DFT results

With detailed balance with unit sticking on r2SCAN+rVV10//rev-vdW-DF2, we obtain for CH3Br on Si-terminated Mo3Si(110) (remark: the same calculation in rev-vdW-DF2 missed its lab check on binding energies) a log10 of the desorption rate constant in s⁻¹ (200 °C) of 9.0, a log10 of the desorption rate constant in s⁻¹ (300 °C) of 10.0 and a log10 of the desorption rate constant in s⁻¹ (400 °C) of 10.7. Calculations on cyclic C(CH2CH3)CH2CH2CHCHCH adsorbed on the Ru(0001) surface with detailed balance with unit sticking on rev-vdW-DF2 (remark: this method missed its lab check on binding energies) yield a log10 of the desorption rate constant in s⁻¹ (200 °C) of -8.6, a log10 of the desorption rate constant in s⁻¹ (300 °C) of -3.8 and a log10 of the desorption rate constant in s⁻¹ (400 °C) of -0.5. Calculations on AlBr adsorbed on Al/Sc-terminated Al3Sc(111) with detailed balance with unit sticking on r2SCAN+rVV10//rev-vdW-DF2 (remark: the same calculation in rev-vdW-DF2 missed its lab check on binding energies) yield a log10 of the desorption rate constant in s⁻¹ (200 °C) of -10.4, a log10 of the desorption rate constant in s⁻¹ (300 °C) of -5.9 and a log10 of the desorption rate constant in s⁻¹ (400 °C) of -2.7. Calculations on CH3F on Si-terminated NiSi2(111) with detailed balance with unit sticking on optB88-vdW//rev-vdW-DF2 (remark: the same calculation in rev-vdW-DF2 missed its lab check on binding energies) yield a log10 of the desorption rate constant in s⁻¹ (200 °C) of 12.0, a log10 of the desorption rate constant in s⁻¹ (300 °C) of 12.2 and a log10 of the desorption rate constant in s⁻¹ (400 °C) of 12.3. With detailed balance with unit sticking on r2SCAN+rVV10//rev-vdW-DF2, we obtain for SiHCl3 adsorbed on CoSi(100) exposing both Co and Si atoms (remark: the same calculation in rev-vdW-DF2 missed its lab check on binding energies; a pose with a barely broken bond is lower; some starts fell apart, so it may be short-lived; the slab's lower magnetic state isn't used) a log10 of the desorption rate constant in s⁻¹ (200 °C) of 3.8, a log10 of the desorption rate constant in s⁻¹ (300 °C) of 6.0 and a log10 of the desorption rate constant in s⁻¹ (400 °C) of 7.5. With detailed balance with unit sticking on RPBE//rev-vdW-DF2, we obtain for AlH2F adsorbed on the Mo (110) facet (remark: the same calculation in rev-vdW-DF2 missed its lab check on binding energies; some starts fell apart, so it may be short-lived) a log10 of the desorption rate constant in s⁻¹ (200 °C) of -10.0, a log10 of the desorption rate constant in s⁻¹ (300 °C) of -5.4 and a log10 of the desorption rate constant in s⁻¹ (400 °C) of -2.2. With detailed balance with unit sticking on r2SCAN+rVV10//rev-vdW-DF2, we obtain for SiCl3N(CH3)2 adsorbed on Si-terminated C54-TiSi2(111) (remark: the same calculation in rev-vdW-DF2 missed its lab check on binding energies) a log10 of the desorption rate constant in s⁻¹ (200 °C) of 11.1, a log10 of the desorption rate constant in s⁻¹ (300 °C) of 12.1 and a log10 of the desorption rate constant in s⁻¹ (400 °C) of 12.8. Calculations on SiBr2 adsorbate on the silicon-terminated (112) face of tetragonal-phase WSi2 with detailed balance with unit sticking on RPBE//rev-vdW-DF2 (remark: the same calculation in rev-vdW-DF2 missed its lab check on binding energies) yield a log10 of the desorption rate constant in s⁻¹ (200 °C) of 2.6, a log10 of the desorption rate constant in s⁻¹ (300 °C) of 5.1 and a log10 of the desorption rate constant in s⁻¹ (400 °C) of 6.8. Calculations on 1,3-CHD(ads) on Rh(211) (chd: 1,3-cyclohexadiene) with detailed balance with unit sticking on r2SCAN+rVV10//rev-vdW-DF2 (remark: the same calculation in rev-vdW-DF2 missed its lab check on binding energies; the slab's lower magnetic state isn't used) yield a log10 of the desorption rate constant in s⁻¹ (200 °C) of -17.1, a log10 of the desorption rate constant in s⁻¹ (300 °C) of -11.1 and a log10 of the desorption rate constant in s⁻¹ (400 °C) of -6.8. Calculations on H2 adsorbed on CoSi2(110) exposing both Co and Si atoms with detailed balance with unit sticking on RPBE//rev-vdW-DF2 (remark: the same calculation in rev-vdW-DF2 missed its lab check on binding energies) yield a log10 of the desorption rate constant in s⁻¹ (200 °C) of 13.1, a log10 of the desorption rate constant in s⁻¹ (300 °C) of 13.3 and a log10 of the desorption rate constant in s⁻¹ (400 °C) of 13.5. Calculations on SiH4 on Si-terminated Mo5Si3(110) with detailed balance with unit sticking on rev-vdW-DF2 (remark: this method missed its lab check on binding energies; some starts fell apart, so it may be short-lived) yield a log10 of the desorption rate constant in s⁻¹ (200 °C) of 4.3, a log10 of the desorption rate constant in s⁻¹ (300 °C) of 6.2 and a log10 of the desorption rate constant in s⁻¹ (400 °C) of 7.6. Calculations on C2H2 adsorbed on Ir(211) with detailed balance with unit sticking on r2SCAN+rVV10//rev-vdW-DF2 (remark: the same calculation in rev-vdW-DF2 missed its lab check on binding energies) yield a log10 of the desorption rate constant in s⁻¹ (200 °C) of -22.6, a log10 of the desorption rate constant in s⁻¹ (300 °C) of -15.7 and a log10 of the desorption rate constant in s⁻¹ (400 °C) of -10.8. With detailed balance with unit sticking on optB88-vdW//rev-vdW-DF2, we obtain for Rh(acac)3 adsorbed on Al/Rh-terminated RhAl(110) (acac: acetylacetonate) (remark: the same calculation in rev-vdW-DF2 missed its lab check on binding energies) a log10 of the desorption rate constant in s⁻¹ (200 °C) of 7.6, a log10 of the desorption rate constant in s⁻¹ (300 °C) of 10.0 and a log10 of the desorption rate constant in s⁻¹ (400 °C) of 11.6. Calculations on N2H4 adsorbed on the W (110) facet with detailed balance with unit sticking on RPBE//rev-vdW-DF2 (remark: the same calculation in rev-vdW-DF2 missed its lab check on binding energies) yield a log10 of the desorption rate constant in s⁻¹ (200 °C) of 7.1, a log10 of the desorption rate constant in s⁻¹ (300 °C) of 8.8 and a log10 of the desorption rate constant in s⁻¹ (400 °C) of 10.0. Calculations on Hf(CH3)2Cp2 adsorbed on Hf/N-terminated HfN(100) with detailed balance with unit sticking on r2SCAN+rVV10//rev-vdW-DF2 (remark: the same calculation in rev-vdW-DF2 missed its lab check on binding energies; the program warned about an electronic state) yield a log10 of the desorption rate constant in s⁻¹ (200 °C) of 3.9, a log10 of the desorption rate constant in s⁻¹ (300 °C) of 6.2 and a log10 of the desorption rate constant in s⁻¹ (400 °C) of 7.8. With detailed balance with unit sticking on r2SCAN+rVV10//rev-vdW-DF2, we obtain for HCl adsorbed on Si-terminated PtSi(011) (axes b < a < c) (remark: the same calculation in rev-vdW-DF2 missed its lab check on binding energies) a log10 of the desorption rate constant in s⁻¹ (200 °C) of 11.6, a log10 of the desorption rate constant in s⁻¹ (300 °C) of 11.9 and a log10 of the desorption rate constant in s⁻¹ (400 °C) of 12.1. With detailed balance with unit sticking on r2SCAN+rVV10//rev-vdW-DF2, we obtain for CH3Br on Si-terminated TaSi2(10-12) (remark: the same calculation in rev-vdW-DF2 missed its lab check on binding energies) a log10 of the desorption rate constant in s⁻¹ (200 °C) of 10.7, a log10 of the desorption rate constant in s⁻¹ (300 °C) of 11.4 and a log10 of the desorption rate constant in s⁻¹ (400 °C) of 11.8. Calculations on CH3C(CH2)CH3 adsorbed on NiAl(110) exposing both Al and Ni atoms with detailed balance with unit sticking on r2SCAN+rVV10//rev-vdW-DF2 (remark: the same calculation in rev-vdW-DF2 missed its lab check on binding energies) yield a log10 of the desorption rate constant in s⁻¹ (200 °C) of 10.4, a log10 of the desorption rate constant in s⁻¹ (300 °C) of 11.2 and a log10 of the desorption rate constant in s⁻¹ (400 °C) of 11.8. Calculations on Ni(acac)2 adsorbed on Ni/Si-terminated NiSi(111) (acac: acetylacetonate) with detailed balance with unit sticking on optB88-vdW//rev-vdW-DF2 (remark: the same calculation in rev-vdW-DF2 missed its lab check on binding energies; an adsorbed state has a lower form, perhaps behind a barrier) yield a log10 of the desorption rate constant in s⁻¹ (200 °C) of -8.0, a log10 of the desorption rate constant in s⁻¹ (300 °C) of -3.1 and a log10 of the desorption rate constant in s⁻¹ (400 °C) of 0.3. Calculations on AlH2F adsorbed on Al-terminated Al3Ti(110) with detailed balance with unit sticking on optB88-vdW//rev-vdW-DF2 (remark: the same calculation in rev-vdW-DF2 missed its lab check on binding energies) yield a log10 of the desorption rate constant in s⁻¹ (200 °C) of -1.4, a log10 of the desorption rate constant in s⁻¹ (300 °C) of 1.8 and a log10 of the desorption rate constant in s⁻¹ (400 °C) of 4.0. Calculations on N2 adsorbed on the Co (0001) facet with detailed balance with unit sticking on rev-vdW-DF2 (remark: this method missed its lab check on binding energies) yield a log10 of the desorption rate constant in s⁻¹ (200 °C) of 9.7, a log10 of the desorption rate constant in s⁻¹ (300 °C) of 10.6 and a log10 of the desorption rate constant in s⁻¹ (400 °C) of 11.2. With detailed balance with unit sticking on r2SCAN+rVV10//rev-vdW-DF2, we obtain for CH2CHCHCCCH2 adsorbed on IrAl(110) exposing both Al and Ir atoms (remark: the same calculation in rev-vdW-DF2 missed its lab check on binding energies) a log10 of the desorption rate constant in s⁻¹ (200 °C) of -21.8, a log10 of the desorption rate constant in s⁻¹ (300 °C) of -14.4 and a log10 of the desorption rate constant in s⁻¹ (400 °C) of -9.3. With detailed balance with unit sticking on r2SCAN+rVV10//rev-vdW-DF2, we obtain for cyclo[CH2CH2CH2CHCH] adsorbed on Si-terminated hexagonal MoSi2(10-11) (remark: the same calculation in rev-vdW-DF2 missed its lab check on binding energies) a log10 of the desorption rate constant in s⁻¹ (200 °C) of 1.0, a log10 of the desorption rate constant in s⁻¹ (300 °C) of 3.9 and a log10 of the desorption rate constant in s⁻¹ (400 °C) of 6.0. With detailed balance with unit sticking on optB88-vdW//rev-vdW-DF2, we obtain for Al(C2H5)2Cl on Al-terminated Al3Ta(110) (remark: the same calculation in rev-vdW-DF2 missed its lab check on binding energies; some starts fell apart, so it may be short-lived) a log10 of the desorption rate constant in s⁻¹ (200 °C) of 1.0, a log10 of the desorption rate constant in s⁻¹ (300 °C) of 4.0 and a log10 of the desorption rate constant in s⁻¹ (400 °C) of 6.1. With detailed balance with unit sticking on r2SCAN+rVV10//rev-vdW-DF2, we obtain for CH3CHNCH3 on Al-terminated RuAl(100) (remark: the same calculation in rev-vdW-DF2 missed its lab check on binding energies) a log10 of the desorption rate constant in s⁻¹ (200 °C) of 4.4, a log10 of the desorption rate constant in s⁻¹ (300 °C) of 6.8 and a log10 of the desorption rate constant in s⁻¹ (400 °C) of 8.4. With detailed balance with unit sticking on r2SCAN+rVV10//rev-vdW-DF2, we obtain for Ni(dmap)2 adsorbed on Ni-terminated δ-Ni2Si(100) (axes b < a < c) (dmap: 1-dimethylamino-2-propoxide) (remark: the same calculation in rev-vdW-DF2 missed its lab check on binding energies) a log10 of the desorption rate constant in s⁻¹ (200 °C) of -13.1, a log10 of the desorption rate constant in s⁻¹ (300 °C) of -7.6 and a log10 of the desorption rate constant in s⁻¹ (400 °C) of -3.7. With detailed balance with unit sticking on optB88-vdW//rev-vdW-DF2, we obtain for Al(CH3)I2 on Al-terminated θ-CuAl2(001) (remark: the same calculation in rev-vdW-DF2 missed its lab check on binding energies) a log10 of the desorption rate constant in s⁻¹ (200 °C) of -3.5, a log10 of the desorption rate constant in s⁻¹ (300 °C) of 0.1 and a log10 of the desorption rate constant in s⁻¹ (400 °C) of 2.6. With detailed balance with unit sticking on rev-vdW-DF2, we obtain for Co(CO)4 adsorbed on CoAl(110) exposing both Al and Co atoms (remark: this method missed its lab check on binding energies; some starts fell apart, so it may be short-lived) a log10 of the desorption rate constant in s⁻¹ (200 °C) of -22.2, a log10 of the desorption rate constant in s⁻¹ (300 °C) of -15.1 and a log10 of the desorption rate constant in s⁻¹ (400 °C) of -10.2. Calculations on O2 adsorbed on Si-terminated ZrSi2(021) (axes c < a < b) with detailed balance with unit sticking on optB88-vdW//rev-vdW-DF2 (remark: the same calculation in rev-vdW-DF2 missed its lab check on binding energies; some starts fell apart, so it may be short-lived) yield a log10 of the desorption rate constant in s⁻¹ (200 °C) of -14.9, a log10 of the desorption rate constant in s⁻¹ (300 °C) of -9.5 and a log10 of the desorption rate constant in s⁻¹ (400 °C) of -5.7. Calculations on SiBr4 adsorbed on Si-terminated NbSi2(10-12) with detailed balance with unit sticking on optB88-vdW//rev-vdW-DF2 (remark: the same calculation in rev-vdW-DF2 missed its lab check on binding energies) yield a log10 of the desorption rate constant in s⁻¹ (200 °C) of 10.5, a log10 of the desorption rate constant in s⁻¹ (300 °C) of 11.5 and a log10 of the desorption rate constant in s⁻¹ (400 °C) of 12.1. With detailed balance with unit sticking on r2SCAN+rVV10//rev-vdW-DF2, we obtain for SiI2(CH3)2 adsorbed on Cu(111) (remark: the same calculation in rev-vdW-DF2 missed its lab check on binding energies) a log10 of the desorption rate constant in s⁻¹ (200 °C) of 6.9, a log10 of the desorption rate constant in s⁻¹ (300 °C) of 8.5 and a log10 of the desorption rate constant in s⁻¹ (400 °C) of 9.7.